Simulation summary

| compound | theory | result |
|---|---|---|
| cyclo[CH2CH2CHCHCH] adsorbed on Ni(111) | rev-vdW-DF2 | shortest bond from adsorbate C to surface Ni 1.98 Å; longest C-C bond length within the adsorbate 1.55 Å |
| CH3C(CH3)N adsorbed on NiAl(110) exposing both Al and Ni atoms | rev-vdW-DF2 | shortest bond from adsorbate C to surface Ni 2.31 Å; shortest bond from adsorbate N to surface Al 1.95 Å; shortest bond from adsorbate N to surface Ni 2.00 Å; C-C bond length within the adsorbate 1.51 Å; C-N bond length within the adsorbate 1.34 Å |
| CH3N(C)CHCHN(CH2)CH2 adsorbed on Ni-terminated δ-Ni2Si(100) (axes b < a < c) | rev-vdW-DF2 | shortest bond from adsorbate C to surface Ni 1.88 Å; shortest bond from adsorbate C to surface Si 2.07 Å; longest C-N bond length within the adsorbate 1.46 Å; C-C bond length within the adsorbate 1.43 Å |